Relaxed structures from a DFT study of Pt on Al's site in InAl3As4 (P-43m)

They can include metastable forms and reference structures, such as a clean host or a free molecule. Learned potentials proposed many of the starting structures, and made any amorphous part.

A periodic cell (Al17As24In6Pt, charge +1), relaxed in r2SCAN:
48
Lattice="-5.7807 -5.7807 5.7807 -5.7807 5.7807 5.7807 -5.7807 0 -11.5614" pbc="T T T"
As -7.31 -1.476 -10.019
As -10.068 -1.518 -7.252
As -7.422 1.6 -7.327
In -5.738 0.108 -5.898
Al -8.572 -2.847 -5.813
In -11.607 -5.673 -5.672
In -11.591 -0.093 -5.698
Al -8.771 2.934 -5.745
As -7.199 -1.445 -4.347
As -10.095 1.483 -4.267
As -9.924 -4.187 -4.23
As -13.162 -1.584 -4.158
Al -8.61 0.016 -2.97
Pt -11.563 -2.958 -2.895
Al -2.89 -0.002 -2.889
Al -11.564 2.905 -2.889
Al -14.521 0.017 -2.812
As -9.968 -1.593 -1.62
As -7.195 -4.282 -1.514
As -4.263 -1.516 -1.514
As -13.036 1.486 -1.513
As -7.293 1.507 -1.529
As -10.032 4.302 -1.542
In -11.534 -0.091 -0.09
Al -8.597 -2.945 -0.016
In -5.805 -0.02 -0.03
Al -8.672 2.896 -0.019
As -10.041 1.453 1.447
As -10.034 -4.262 1.482
As -13.055 -1.514 1.471
As -7.29 -1.509 1.497
As -4.365 1.499 1.518
As -7.297 4.269 1.513
Al -11.515 2.89 2.836
Al -11.552 -2.9 2.873
Al -5.798 -2.895 2.905
Al -14.358 0.003 2.909
Al -8.673 -0.016 2.891
Al -2.981 0.004 2.875
Al -5.833 2.891 2.945
As -7.313 -4.255 4.302
As -10.057 -1.516 4.278
As -7.304 1.454 4.335
As -4.366 4.332 4.347
Al -8.749 -2.939 5.801
In -11.532 -0.021 5.808
Al -8.673 2.897 5.802
As -10.055 1.513 7.313

A periodic cell (Al17As24In6Pt, charge +1, atomic moments summing to 1.2 μB), relaxed in r2SCAN:
48
Lattice="-5.7807 -5.7807 5.7807 -5.7807 5.7807 5.7807 -5.7807 0 -11.5614" pbc="T T T"
As -7.284 -1.478 -10.04
As -10.028 -1.484 -7.301
As -7.329 1.603 -7.263
Al -8.607 -2.851 -5.838
In -11.562 -0.05 -5.773
In -5.751 0.052 -5.808
Al -8.738 2.93 -5.721
As -10.023 -4.176 -4.293
As -7.251 -1.488 -4.308
As -10.088 1.469 -4.26
Pt -11.566 -2.886 -2.887
Al -14.463 -0.031 -2.857
Al -8.664 -0.03 -2.923
Al -2.892 -0.019 -2.891
Al -11.564 2.897 -2.89
Al -5.811 2.886 -2.891
As -7.246 -4.265 -1.487
As -10.017 -1.6 -1.488
As -4.266 -1.519 -1.501
As -13.042 1.474 -1.52
As -7.314 1.485 -1.514
As -10.059 4.3 -1.522
In -11.56 -0.046 -0.014
In -5.795 -0.019 -0.02
Al -8.68 2.894 -0.016
Al -8.614 -2.937 0.061
As -10.057 -4.272 1.529
As -13.095 -1.48 1.519
As -7.268 -1.502 1.525
As -10.048 1.483 1.479
As -4.318 1.515 1.488
As -7.295 4.264 1.5
Al -5.754 -2.894 2.89
Al -8.672 -0.004 2.89
Al -14.444 0.052 2.925
Al -2.899 0.052 2.855
Al -11.54 2.887 2.872
Al -5.808 2.885 2.909
As -7.289 -4.271 4.253
As -10.075 -1.506 4.253
As -7.297 1.482 4.305
As -4.315 4.288 4.308
Al -8.73 -2.937 5.721
In -5.811 -5.727 5.802
In -11.546 -0.019 5.796
Al -8.665 2.894 5.799
As -7.329 -1.597 7.272
As -10.032 1.485 7.296

A periodic cell (Al17As24In6Pt, charge +3), relaxed in r2SCAN:
48
Lattice="-5.7807 -5.7807 5.7807 -5.7807 5.7807 5.7807 -5.7807 0 -11.5614" pbc="T T T"
As -7.342 1.577 -7.329
Al -8.636 -2.805 -5.802
In -11.562 -0.007 -5.762
In -5.716 0.05 -5.814
Al -8.727 2.971 -5.74
As -7.261 -1.457 -4.3
As -10.085 1.513 -4.274
As -10.035 -4.195 -4.197
As -13.117 -1.56 -4.195
Al -8.627 0.057 -2.958
Pt -11.575 -2.875 -2.871
Al -2.9 -0.008 -2.883
Al -11.574 2.914 -2.88
Al -5.784 2.896 -2.873
Al -14.511 0.05 -2.801
As -10.019 -1.565 -1.566
As -7.24 -4.261 -1.499
As -4.272 -1.509 -1.507
As -13.066 1.519 -1.483
As -7.299 1.518 -1.499
As -10.051 4.279 -1.506
Al -8.614 -2.954 0.044
In -11.582 -0.006 -0.006
In -5.8 -0.026 -0.028
In -0.084 0.051 0.045
Al -8.668 2.896 0.013
As -10.059 -4.257 1.524
As -13.066 -1.49 1.511
As -7.295 -1.492 1.509
As -1.529 -1.497 1.527
As -10.039 1.481 1.487
As -4.34 1.522 1.517
As -7.3 4.277 1.524
Al -2.954 -0.006 2.832
Al -5.794 -2.89 2.889
Al -8.677 -0.008 2.899
Al -11.542 2.897 2.858
Al -5.822 2.9 2.94
Al -14.408 -0.009 2.97
As -7.304 -4.256 4.275
As -10.059 -1.494 4.284
As -4.299 -1.493 4.29
As -7.318 1.482 4.314
As -4.322 4.321 4.323
Al -8.742 -2.95 5.757
In -11.552 -0.024 5.818
Al -8.69 2.892 5.789
As -10.059 1.512 7.299

A periodic cell (Al17As24In6Pt, charge -1), relaxed in r2SCAN:
48
Lattice="-5.7807 -5.7807 5.7807 -5.7807 5.7807 5.7807 -5.7807 0 -11.5614" pbc="T T T"
As -7.254 -1.443 -10.023
Al -8.641 0.108 -8.648
As -9.974 -1.485 -7.291
As -7.346 1.675 -7.218
As -10.093 4.27 -7.242
Al -8.553 -2.911 -5.855
In -5.809 0.097 -5.815
In -11.515 -5.686 -5.732
In -11.581 -0.132 -5.734
Al -8.771 2.873 -5.685
As -9.978 -4.111 -4.323
As -7.231 -1.507 -4.301
As -10.103 1.413 -4.216
Pt -11.553 -2.907 -2.882
Al -14.414 -0.118 -2.9
Al -8.694 -0.12 -2.86
Al -2.883 -0.025 -2.879
Al -11.554 2.881 -2.882
Al -5.839 2.884 -2.907
As -7.245 -4.263 -1.457
As -4.256 -1.526 -1.476
As -13.002 1.417 -1.544
As -7.327 1.47 -1.514
As -10.072 4.334 -1.519
As -9.983 -1.693 -1.43
In -11.519 -0.127 -0.029
In -5.794 -0.01 0
Al -8.695 2.903 -0.025
Al -8.591 -2.913 0.115
As -10.054 -4.289 1.548
As -13.129 -1.48 1.529
As -10.058 1.481 1.479
As -4.3 1.518 1.482
As -7.288 4.257 1.5
As -7.226 -1.5 1.579
Al -5.711 -2.897 2.927
Al -8.664 0.016 2.903
Al -14.464 0.108 2.891
Al -11.536 2.881 2.892
Al -5.792 2.879 2.913
As -10.1 -1.505 4.223
As -7.274 -4.287 4.256
As -7.269 1.478 4.328
Al -8.735 -2.912 5.691
In -11.53 -0.012 5.8
Al -8.631 2.901 5.83
As -7.343 -1.688 7.234
As -10.002 1.471 7.317

A periodic cell (Al17As24In6Pt, charge -1, atomic moments summing to 1.2 μB), relaxed in r2SCAN:
48
Lattice="-5.7807 -5.7807 5.7807 -5.7807 5.7807 5.7807 -5.7807 0 -11.5614" pbc="T T T"
As -7.297 -1.48 -10.034
As -10.07 -1.525 -7.252
As -7.376 1.541 -7.298
In -5.798 0.058 -5.853
Al -8.621 -2.903 -5.783
Al -8.722 2.877 -5.775
In -11.543 -5.724 -5.714
In -11.6 -0.066 -5.715
As -9.965 -4.245 -4.263
As -7.247 -1.48 -4.301
As -10.08 1.487 -4.262
As -13.121 -1.547 -4.212
Pt -11.564 -2.962 -2.899
Al -8.652 -0.005 -2.899
Al -2.892 0.009 -2.889
Al -11.564 2.888 -2.891
As -10.008 -1.556 -1.569
As -7.253 -4.28 -1.508
As -4.274 -1.505 -1.508
As -13.047 1.489 -1.518
As -7.281 1.523 -1.518
As -10.047 4.297 -1.528
In -11.523 -0.065 -0.072
Al -8.649 -2.884 -0.019
In -5.797 0.001 -0.008
Al -8.68 2.905 -0.013
As -10.044 -4.276 1.48
As -13.052 -1.523 1.47
As -7.287 -1.499 1.515
As -10.06 1.492 1.477
As -4.311 1.502 1.511
As -7.29 4.28 1.507
Al -11.551 -2.891 2.863
Al -5.798 -2.888 2.918
Al -14.405 -0.002 2.862
Al -8.673 0.016 2.892
Al -2.937 0.001 2.921
Al -11.552 2.892 2.869
Al -5.798 2.892 2.913
As -7.301 -4.274 4.304
As -10.058 -1.505 4.264
As -7.287 1.493 4.307
As -4.317 4.296 4.299
Al -8.696 -2.881 5.803
In -11.544 0 5.786
Al -8.667 2.906 5.797
As -10.068 1.526 7.301
Al -8.697 -0.001 8.68

A periodic cell (Al17As24In6Pt, charge -3), relaxed in r2SCAN:
48
Lattice="-5.7807 -5.7807 5.7807 -5.7807 5.7807 5.7807 -5.7807 0 -11.5614" pbc="T T T"
As -7.269 -1.494 -10.056
Al -8.656 -0.01 -8.604
As -10.056 -1.544 -7.255
As -7.273 1.512 -7.33
Al -8.673 -2.977 -5.753
In -5.864 0 -5.82
Al -8.649 2.8 -5.827
As -10.039 -4.283 -4.26
As -13.063 -1.542 -4.262
As -7.299 -1.532 -4.255
As -10.059 1.481 -4.275
Pt -11.552 -2.922 -2.924
Al -5.801 -2.894 -2.882
Al -2.886 0.01 -2.895
Al -11.553 2.859 -2.899
Al -8.693 -0.027 -2.839
As -7.298 -4.289 -1.507
As -10.049 -1.557 -1.547
As -4.28 -1.499 -1.505
As -13.044 1.48 -1.523
As -7.265 1.53 -1.509
As -10.057 4.285 -1.519
In -11.493 -0.056 -0.061
Al -8.689 -2.842 -0.019
In -17.243 -0.006 0.017
In -5.783 0.013 0.011
Al -8.678 2.91 -0.012
As -10.055 -4.302 1.475
As -13.046 -1.544 1.456
As -7.278 -1.497 1.533
As -10.068 1.529 1.506
As -4.25 1.492 1.496
As -7.271 4.286 1.493
Al -11.547 -2.89 2.846
Al -14.447 -0.017 2.809
Al -5.786 -2.887 2.925
Al -8.666 0.042 2.888
Al -5.753 2.887 2.867
As -10.053 -1.501 4.239
As -4.246 4.244 4.236
As -7.276 -4.302 4.295
As -7.263 1.533 4.263
Al -8.639 -2.844 5.787
In -5.824 -0.053 5.819
In -11.546 0.013 5.757
Al -8.652 2.91 5.785
As -10.068 1.532 7.281
Al -8.636 -0.023 8.606

A periodic cell (Al17As24In6Pt, charge -2, atomic moments summing to 0.6 μB), relaxed in r2SCAN:
48
Lattice="-5.7807 -5.7807 5.7807 -5.7807 5.7807 5.7807 -5.7807 0 -11.5614" pbc="T T T"
As -7.266 -1.466 -10.036
Al -8.654 0.05 -8.623
As -10.019 -1.513 -7.271
As -7.324 1.584 -7.258
Al -8.617 -2.946 -5.802
In -5.841 0.048 -5.808
In -11.494 -5.733 -5.745
In -11.6 -0.089 -5.739
Al -8.72 2.836 -5.746
As -10.012 -4.2 -4.291
As -7.27 -1.52 -4.273
As -10.091 1.447 -4.237
Pt -11.561 -2.909 -2.889
Al -5.784 -2.895 -2.878
Al -2.89 -0.004 -2.883
Al -11.56 2.874 -2.884
Al -5.809 2.889 -2.917
Al -8.698 -0.073 -2.844
As -7.279 -4.273 -1.476
As -10.014 -1.611 -1.471
As -4.272 -1.509 -1.486
As -13.027 1.449 -1.531
As -7.3 1.502 -1.507
As -10.07 4.312 -1.513
In -11.514 -0.087 -0.035
In -5.793 0.005 0.01
Al -8.692 2.908 -0.015
Al -8.642 -2.871 0.057
As -10.059 -4.292 1.515
As -13.096 -1.51 1.499
As -10.069 1.51 1.498
As -4.278 1.509 1.492
As -7.285 4.275 1.5
As -7.254 -1.496 1.564
Al -5.752 -2.891 2.931
Al -14.463 0.049 2.856
Al -8.67 0.033 2.898
Al -5.778 2.886 2.893
As -10.085 -1.5 4.231
As -7.281 -4.292 4.28
As -7.272 1.51 4.3
As -4.286 4.257 4.284
Al -8.696 -2.871 5.739
In -11.543 0.003 5.782
Al -8.647 2.909 5.812
As -7.323 -1.606 7.263
As -10.04 1.503 7.303
Al -8.641 -0.071 8.637

A periodic cell (Al17As24In6Pt, atomic moments summing to 0.6 μB), relaxed in r2SCAN:
48
Lattice="-5.7807 -5.7807 5.7807 -5.7807 5.7807 5.7807 -5.7807 0 -11.5614" pbc="T T T"
As -7.277 -1.459 -10.016
As -10.022 -1.506 -7.273
As -7.402 1.63 -7.238
As -10.114 4.294 -7.223
Al -8.549 -2.877 -5.845
In -5.768 0.098 -5.844
In -11.555 -5.685 -5.704
In -11.577 -0.108 -5.716
Al -8.775 2.907 -5.693
As -9.924 -4.158 -4.302
As -7.213 -1.481 -4.319
As -10.097 1.447 -4.229
Pt -11.555 -3.009 -2.884
Al -8.652 -0.059 -2.908
Al -2.882 -0.015 -2.879
Al -11.554 2.895 -2.881
Al -5.796 2.876 -2.895
Al -14.456 -0.058 -2.849
As -7.219 -4.275 -1.481
As -9.998 -1.643 -1.528
As -4.254 -1.524 -1.489
As -13.009 1.45 -1.53
As -7.308 1.483 -1.514
As -10.047 4.318 -1.525
Al -8.602 -2.927 0.041
In -11.525 -0.104 -0.049
In -5.793 -0.018 -0.009
Al -8.681 2.897 -0.016
As -10.037 -4.276 1.519
As -13.081 -1.501 1.513
As -7.258 -1.511 1.536
As -10.046 1.465 1.472
As -4.326 1.506 1.506
As -7.289 4.261 1.511
Al -5.751 -2.903 2.915
Al -8.664 -0.006 2.902
Al -14.406 0.052 2.902
Al -2.917 0.052 2.902
Al -11.522 2.884 2.872
Al -5.807 2.882 2.932
As -7.289 -4.273 4.284
As -10.067 -1.517 4.265
As -7.282 1.463 4.334
Al -8.724 -2.927 5.764
In -11.527 -0.018 5.809
Al -8.645 2.896 5.821
As -7.331 -1.637 7.331
As -10.018 1.485 7.319

A periodic cell (Al17As24In6Pt, atomic moments summing to 1.8 μB), relaxed in r2SCAN:
48
Lattice="-5.7807 -5.7807 5.7807 -5.7807 5.7807 5.7807 -5.7807 0 -11.5614" pbc="T T T"
Al -8.673 -0.012 -8.666
As -10.056 -1.519 -7.272
As -7.29 1.492 -7.271
As -10.053 4.268 -7.273
Al -8.66 -2.89 -5.77
In -11.556 -0.018 -5.764
In -5.763 -0.01 -5.782
Al -8.667 2.889 -5.768
In -11.559 5.774 -5.762
As -10.043 -4.282 -4.261
As -13.067 -1.517 -4.256
As -7.272 -1.51 -4.267
As -10.054 1.497 -4.267
As -13.064 4.269 -4.263
Pt -11.557 -2.906 -2.873
Al -14.448 -0.001 -2.864
Al -8.657 0.001 -2.895
Al -2.882 -0.008 -2.88
Al -11.555 2.883 -2.88
Al -5.766 2.88 -2.885
As -7.265 -4.29 -1.49
As -10.035 -1.519 -1.503
As -4.266 -1.514 -1.496
As -13.055 1.5 -1.489
As -7.277 1.501 -1.497
As -10.041 4.263 -1.498
Al -8.653 -2.909 0.012
In -11.549 -0.017 -0.002
In -5.779 -0.014 0.003
Al -8.659 2.884 0.012
As -10.046 -4.287 1.51
As -13.051 -1.514 1.512
As -7.281 -1.51 1.519
As -10.047 1.495 1.51
As -4.28 1.491 1.513
As -7.275 4.271 1.516
Al -5.779 -2.903 2.903
Al -14.436 -0.01 2.907
Al -8.663 -0.003 2.9
Al -11.552 2.88 2.899
Al -5.776 2.88 2.904
As -7.281 -4.286 4.292
As -10.041 -1.514 4.281
As -7.28 1.495 4.293
Al -8.67 -2.909 5.793
In -11.543 -0.015 5.792
Al -8.666 2.883 5.793
As -10.049 1.498 7.299

A periodic cell (Al17As24In6Pt, charge +2, atomic moments summing to 0.6 μB), relaxed in r2SCAN:
48
Lattice="-5.7807 -5.7807 5.7807 -5.7807 5.7807 5.7807 -5.7807 0 -11.5614" pbc="T T T"
As -7.307 -1.493 -10.029
As -10.072 -1.51 -7.266
As -7.374 1.578 -7.332
In -5.717 0.07 -5.861
Al -8.603 -2.831 -5.81
In -11.627 -5.71 -5.709
In -11.574 -0.053 -5.736
Al -8.741 2.95 -5.748
As -7.225 -1.456 -4.33
As -10.084 1.493 -4.281
As -9.98 -4.2 -4.219
As -13.139 -1.574 -4.184
Al -8.614 0.033 -2.974
Pt -11.566 -2.913 -2.886
Al -2.891 -0.012 -2.89
Al -11.564 2.903 -2.891
Al -5.772 2.882 -2.894
Al -14.512 0.032 -2.808
As -9.987 -1.579 -1.595
As -7.211 -4.277 -1.513
As -4.264 -1.519 -1.514
As -13.046 1.499 -1.499
As -7.291 1.504 -1.521
As -10.037 4.284 -1.533
In -11.551 -0.051 -0.052
Al -8.6 -2.958 0.008
In -5.798 -0.027 -0.033
Al -8.663 2.891 -0.011
As -10.041 -4.265 1.499
As -13.053 -1.505 1.487
As -7.29 -1.506 1.496
As -10.032 1.463 1.461
As -4.352 1.505 1.515
As -7.296 4.266 1.514
Al -2.966 -0.007 2.847
Al -11.521 2.889 2.841
Al -5.795 -2.897 2.891
Al -14.377 -0.007 2.935
Al -8.672 -0.019 2.89
Al -5.827 2.89 2.94
As -7.306 -4.261 4.283
As -10.055 -1.511 4.278
As -7.312 1.463 4.322
As -4.339 4.321 4.33
Al -8.744 -2.953 5.775
In -11.54 -0.028 5.808
Al -8.68 2.89 5.795
As -10.056 1.505 7.303

A periodic cell (Al17As24In6Pt, charge -3), relaxed in r2SCAN with forces of up to 0.23 eV/Å left:
48
Lattice="-5.7807 -5.7807 5.7807 -5.7807 5.7807 5.7807 -5.7807 0 -11.5614" pbc="T T T"
As -7.279 -1.477 -10.054
Al -8.697 -0.06 -8.545
As -7.292 1.506 -7.334
As -10.11 -1.555 -7.214
In -5.826 0.041 -5.811
Al -8.599 2.845 -5.801
Al -8.699 -2.914 -5.688
As -10.066 -4.315 -4.276
As -7.293 -1.465 -4.251
As -10.023 1.565 -4.25
Pt -11.916 -2.97 -3.346
Al -5.804 -2.883 -2.913
Al -2.878 0.042 -2.882
Al -11.564 2.912 -2.882
Al -8.72 -0.018 -2.826
As -10.181 -1.631 -1.688
As -15.756 -1.549 -1.563
As -7.277 -4.272 -1.512
As -4.273 -1.493 -1.527
As -7.268 1.54 -1.509
As -10.044 4.295 -1.491
As -13.054 1.583 -1.446
Al -8.725 -2.827 -0.08
In -11.494 -0.053 -0.103
In -17.212 -0.076 -0.03
In -5.751 0.034 -0.006
Al -8.651 2.918 0.012
As -10.046 -4.259 1.485
As -13.03 -1.486 1.474
As -7.32 -1.458 1.483
As -10.072 1.52 1.478
As -7.251 4.344 1.476
As -4.229 1.452 1.567
Al -14.447 0.006 2.845
Al -5.747 2.929 2.834
Al -11.504 -2.81 2.892
Al -5.864 -2.848 2.916
Al -8.729 0.007 2.913
As -7.286 1.59 4.208
As -7.245 -4.311 4.338
As -9.933 -1.593 4.331
In -11.468 -0.015 5.687
In -5.74 0.13 5.738
Al -8.659 2.924 5.788
Al -7.942 -3.237 6.485
As -7.375 -1.076 7.24
As -10.135 1.607 7.282
Al -8.727 0.17 8.722

A periodic cell (Al35As48In12Pt, charge +1), relaxed in r2SCAN:
96
Lattice="5.7807 11.5614 5.7807 5.7807 5.7807 -11.5614 -5.7807 11.5614 -5.7807" pbc="T T T"
As 1.575 18.92 -15.725
Al 2.891 11.563 -14.44
Al -0.005 14.478 -14.444
As 1.504 15.857 -13.055
As 4.285 24.643 -13.055
As 4.282 13.036 -13.024
In -0.025 11.596 -11.567
Al 2.892 14.464 -11.554
In -0.011 17.438 -11.635
In 5.775 5.883 -11.48
In 5.782 11.512 -11.489
Al 2.978 20.201 -11.529
As 1.48 13.099 -10.059
As 4.29 15.841 -10.061
As -1.513 15.894 -10.101
As 1.513 18.859 -10.07
As 4.156 9.986 -10.018
As 7.301 13.05 -10.034
As 4.299 21.642 -10.045
As 7.294 24.654 -10.028
Pt 5.777 8.752 -8.694
Al -2.908 11.586 -8.661
Al 2.817 11.58 -8.658
Al 5.786 14.449 -8.674
Al -0.013 14.507 -8.688
Al 2.89 17.338 -8.687
Al 8.682 17.34 -8.656
Al 5.78 20.24 -8.671
Al 2.883 23.124 -8.678
As 4.225 7.376 -7.392
As 7.393 9.953 -7.318
As 1.446 10.079 -7.285
As -1.521 13.101 -7.29
As 4.272 13.052 -7.313
As 1.514 15.843 -7.289
As 7.28 15.843 -7.287
As 4.248 18.869 -7.308
As 10.044 18.875 -7.269
As 1.493 21.634 -7.289
As 7.251 21.647 -7.295
As 4.252 24.656 -7.302
In 5.79 11.5 -5.867
Al -2.9 8.693 -5.759
Al 2.85 8.728 -5.795
In -0.024 11.6 -5.765
Al 2.896 14.442 -5.791
Al -2.852 14.512 -5.765
Al 8.666 14.459 -5.787
In 5.736 17.34 -5.815
In 0.04 17.388 -5.792
Al 8.58 20.221 -5.807
Al 2.881 20.255 -5.783
As 1.507 7.283 -4.294
As -1.489 10.054 -4.261
As 4.287 10.057 -4.302
As 7.279 13.036 -4.321
As 1.522 13.069 -4.274
As 4.261 15.838 -4.285
As -1.44 15.861 -4.283
As 10.051 15.858 -4.28
As 1.516 18.886 -4.251
As 7.22 18.852 -4.295
As 4.254 21.651 -4.278
Al -0.005 2.904 -2.878
Al 2.892 5.799 -2.891
Al 0.015 8.658 -2.869
Al 5.79 8.68 -2.903
Al 2.906 11.557 -2.899
Al 5.769 14.436 -2.926
Al 0.037 14.46 -2.882
Al -2.829 17.337 -2.907
Al 2.886 17.346 -2.887
Al 8.615 17.349 -2.948
Al 5.738 20.248 -2.897
Al 0.004 20.27 -2.863
Al -2.83 11.556 -2.832
As 1.504 4.287 -1.489
As 4.282 7.3 -1.515
As 1.533 10.044 -1.505
As -1.44 13.062 -1.487
As 4.27 13.078 -1.513
As 7.263 15.844 -1.527
As 1.516 15.851 -1.488
As 4.248 18.87 -1.503
As 1.492 21.68 -1.447
Al 2.903 8.661 0.009
In 0.054 11.551 0.02
In 5.777 11.58 0.002
Al 2.899 14.458 0.009
Al 8.657 14.475 -0.012
In 0.019 17.367 0.014
In 5.759 17.353 -0.012
As 4.281 10.063 1.51
As 1.528 13.078 1.529
As 7.28 13.095 1.509
As 4.278 15.849 1.512

A periodic cell (Al35As48In12Pt, charge -1), relaxed in r2SCAN:
96
Lattice="5.7807 11.5614 5.7807 5.7807 5.7807 -11.5614 -5.7807 11.5614 -5.7807" pbc="T T T"
Al 2.882 11.581 -14.454
Al 0.001 14.507 -14.452
Al 2.874 23.013 -14.421
As 1.491 15.91 -13.072
As 4.248 24.612 -13.072
As 4.256 13.072 -13.049
In 0.001 11.591 -11.575
Al 2.87 14.476 -11.579
In -0.047 17.459 -11.611
In 5.785 23.149 -11.551
In 5.819 5.899 -11.52
In 5.724 11.478 -11.531
Al 2.958 20.214 -11.48
As 4.221 9.895 -10.107
As 1.545 13.053 -10.063
As 4.289 15.811 -10.053
As -1.492 15.866 -10.078
As 7.28 12.986 -10.039
As 1.526 18.828 -10.026
As 4.314 21.637 -10.02
Pt 5.787 8.666 -8.673
Al 2.911 11.462 -8.707
Al 5.785 14.394 -8.67
Al 0.029 14.454 -8.719
Al 2.897 17.303 -8.662
Al 0.01 20.225 -8.665
Al 5.783 20.225 -8.669
Al 2.901 23.136 -8.664
Al 2.913 5.876 -8.648
As -1.473 13.071 -7.359
As 1.479 10.055 -7.271
As 4.285 12.992 -7.303
As 1.524 15.799 -7.276
As 7.28 15.811 -7.288
As 4.268 18.837 -7.295
As 1.51 21.626 -7.283
As 7.25 21.638 -7.325
As 4.27 24.67 -7.294
As 4.202 7.461 -7.241
As 7.349 9.879 -7.233
Al -2.82 14.467 -5.859
Al 8.608 20.227 -5.854
Al 2.889 2.917 -5.779
In -0.004 5.797 -5.782
Al -2.891 8.698 -5.785
In 5.835 11.467 -5.821
In -0.014 11.583 -5.79
Al 2.91 14.389 -5.786
Al 8.692 14.469 -5.76
In 0.031 17.341 -5.782
In 5.773 17.323 -5.785
Al 2.896 20.23 -5.785
Al 2.817 8.69 -5.702
As -1.522 10.091 -4.273
As 4.283 10.061 -4.256
As 1.515 13.046 -4.256
As 7.291 13.059 -4.286
As -4.199 13.232 -4.321
As -1.467 15.828 -4.294
As 4.276 15.81 -4.282
As 10.069 15.91 -4.272
As 1.518 18.855 -4.264
As 7.262 18.853 -4.299
As 4.282 21.626 -4.3
As 1.46 7.287 -4.22
Al 2.883 5.774 -2.892
Al -0.04 8.681 -2.866
Al 2.9 11.542 -2.866
Al -2.91 11.651 -2.913
Al 0.015 14.446 -2.881
Al 5.801 14.452 -2.888
Al 2.894 17.326 -2.893
Al -0.004 20.226 -2.869
Al 5.774 20.237 -2.897
Al 2.89 23.115 -2.907
As 1.501 4.28 -1.517
As 4.283 7.27 -1.51
As 1.512 10.024 -1.483
As -1.48 13.069 -1.482
As 4.274 13.078 -1.503
As 1.504 15.845 -1.49
As 7.299 15.873 -1.513
As 4.261 18.855 -1.516
As 1.488 21.649 -1.493
Al 2.88 8.608 0.018
In 0.013 11.542 0.009
In 5.773 11.556 0.004
Al 2.892 14.454 0.011
As 4.272 10.024 1.497
As 1.514 13.058 1.514
As 7.285 13.07 1.498
As 4.268 15.852 1.504
As 1.509 18.887 1.51
Al 2.891 11.526 2.883
Al 5.775 14.453 2.883
As 4.253 13.06 4.241

A periodic cell (Al35As48In12Pt, charge -3), relaxed in r2SCAN:
96
Lattice="5.7807 11.5614 5.7807 5.7807 5.7807 -11.5614 -5.7807 11.5614 -5.7807" pbc="T T T"
Al 0.003 14.465 -14.454
Al 2.879 23.086 -14.395
As 1.491 15.867 -13.076
As 4.252 18.842 -13.083
In 0.024 11.568 -11.578
Al 2.871 14.462 -11.591
In -0.087 17.393 -11.623
Al 2.862 20.278 -11.595
In 5.761 23.133 -11.561
Al 2.921 8.716 -11.533
In 5.696 11.516 -11.52
Al -2.896 14.446 -11.543
As 1.512 13.084 -10.067
As 4.282 15.822 -10.069
As 1.503 18.836 -10.085
As 4.28 21.608 -10.055
As 4.269 10.012 -10.019
As -1.507 15.825 -10.044
As 7.29 18.832 -10.044
Pt 5.783 8.649 -8.69
Al 0.027 8.659 -8.676
Al 2.908 11.525 -8.732
Al 0 14.437 -8.698
Al 5.785 14.422 -8.674
Al 2.879 17.331 -8.696
Al -0.001 20.216 -8.699
Al 5.783 20.246 -8.676
Al 2.897 23.124 -8.68
Al 8.666 23.12 -8.671
Al 2.903 5.779 -8.607
As 4.243 7.325 -7.336
As 1.525 10.041 -7.289
As 7.292 10.006 -7.335
As 4.278 13.036 -7.298
As -1.48 13.056 -7.323
As 1.509 15.818 -7.297
As 7.287 15.823 -7.281
As 4.276 18.833 -7.308
As 10.057 18.838 -7.267
As 1.503 21.611 -7.295
As 7.286 21.603 -7.301
As 4.269 24.635 -7.286
In 0.015 5.78 -5.761
Al 2.901 8.597 -5.798
In 0.002 11.539 -5.804
In 5.864 11.511 -5.832
Al -2.894 14.376 -5.768
Al 2.903 14.42 -5.797
Al 8.695 14.462 -5.755
In -0.01 17.317 -5.787
In 5.799 17.35 -5.773
Al 2.898 20.217 -5.797
In -5.701 11.603 -5.737
As -1.478 10.024 -4.289
As 4.286 10.046 -4.311
As 1.508 13.053 -4.277
As 7.288 13.082 -4.261
As -1.513 15.826 -4.282
As 4.281 15.821 -4.286
As 10.072 15.864 -4.272
As 1.513 18.83 -4.291
As 7.311 18.836 -4.271
As 4.298 21.602 -4.305
As 1.51 7.266 -4.23
As -4.242 13.093 -4.249
Al -2.903 11.561 -2.961
Al 0.003 2.876 -2.866
Al 2.87 5.732 -2.868
Al -0.007 8.642 -2.892
Al 2.893 11.519 -2.912
Al -0.015 14.438 -2.896
Al 5.776 14.432 -2.878
Al 2.892 17.32 -2.896
Al 0.026 20.227 -2.893
Al 2.916 23.094 -2.897
As 1.492 4.256 -1.463
As -1.522 7.302 -1.525
As 4.269 7.276 -1.517
As 1.497 10.039 -1.504
As 4.248 13.049 -1.517
As 1.494 15.831 -1.499
As 7.256 15.805 -1.489
As 4.283 18.826 -1.52
As -1.497 18.878 -1.518
As 1.52 21.602 -1.528
Al 2.876 8.642 0.007
In -0.013 11.572 -0.017
In 5.777 11.557 -0.006
Al 2.884 14.44 0.007
Al 2.904 20.223 -0.016
As 1.507 7.251 1.508
As 4.281 10.039 1.498
As 7.287 13.042 1.516
As 4.275 15.824 1.509
As 1.509 18.849 1.495
Al 2.91 11.549 2.908
